SiO2(101) surface (α-cristobalite) bearing 4.9 OH/nm² as single silanols, reaction O-Mo(NtBu)2(NMe2)* + H2O → O-Mo(NtBu)(NHtBu)(NMe2)(OH)* (addition across a double bond; following O-H* + Mo(NtBu)2(NMe2)2 → O-Mo(NtBu)2(NMe2)* + HNMe2; the grafted Mo is bonded to one O of the surface), cell cross-section 1.63 nm² parallel to the surface
functional: rev-vdW-DF2//r2SCAN+rVV10
remark: not checked against measurements
binding energy before reaction (negative if bound): -0.69 eV
E(product) − E(separated reactants): -0.50 eV
reaction energy at the most stable site found, from separated reactants to product: -0.62 eV

otherwise H-covered Ge(001)-2×1, reaction In(CH3)3(g) → In(CH3)2* + CH3* (dissociative adsorption) at the two atoms of one dimer (bare Ge and bare Ge), 2.56 nm² cell
functional: HSE06-D3(BJ)//r2SCAN+rVV10
remark: not checked against measurements
binding energy before reaction (negative if bound): -0.92 eV
E(product) − E(separated reactants): -2.68 eV

β-Si3N4(0001) with NH2 at 6.0 × 10¹⁴ cm⁻² and NH at 6.0 × 10¹⁴ cm⁻², reaction Ga-N-H* + AlMe3 → Ga-N-AlMe2* + CH4 (next cycle's ligand exchange; following N-H* + GaMe3 → N-GaMe2* + CH4 and then N-GaMe2* + NH3 → N-GaMe(NH2)* + CH4 and then N-GaMe(NH2)* + NH3 → N-Ga(NH2)2* + CH4; the grafted Ga is bonded to one N and one NH2 of the surface), calculated in a cell of 1.50 square nanometers
functional: RPBE//r2SCAN+rVV10
remark: not checked against measurements
initial-state adsorption energy ΔE_ads (negative if energetically favourable): -0.88 eV
overall reaction energy ΔE (isolated reactants → isolated products): -0.88 eV
energy of the separated products relative to the separated reactants for the best site identified: -1.54 eV
energy of the adsorbed products relative to the separated reactants, prior to desorption: -0.81 eV
energy cost of releasing the product molecule from the surface into the gas phase: -0.07 eV

hydroxylated wurtzite ZnO(0001) (5.6 bridging OH nm⁻²), reaction O-ZnEt* + H2O2 → O-Zn(OEt)* + H2O (oxidant's insertion; following O-H* + ZnEt2 → O-ZnEt* + C2H6; the grafted Zn is bonded to one O and one OH of the surface), cell cross-section 1.08 nm² parallel to the surface
functional: rev-vdW-DF2//r2SCAN+rVV10
remark: not checked against measurements; the polar slab has an unscreened field
binding energy before reaction (negative if bound): -1.42 eV